Compound	Case	Theory	Remark	Result
nitrogen substituting for oxygen in amorphous indium gallium zinc oxide (In:Ga:Zn = 2:3:1)	mean of 4 sites, coordination of the replaced O: 2 In + 2 Ga	HSE06	a learned potential made the glass; not checked against measurements, and a related check on crystals missed; a single hole may be bound too weakly	(+1/0) level's depth below the conduction band minimum 0.78 eV; (+1/0) level relative to the valence band maximum 1.84 eV
Tl-doped SiGe (F-43m, 3.7×10²⁰ cm⁻³, 1.56% of Ge sites substituted)	long-range-ordered alloy, regularly spaced neutral dopants, constrained to the pristine r2SCAN cell, no SO coupling	LAK on r2SCAN geometries	the same calculation in HSE06 missed its lab check	optical mass m<sub>opt</sub> of the pristine host in the rigid-band approximation (RBA) at equivalent hole doping 0.314 m_e; bare plasma frequency ω<sub>p</sub> of the pristine host under rigid-band p-type doping to the same carrier density 1.27 eV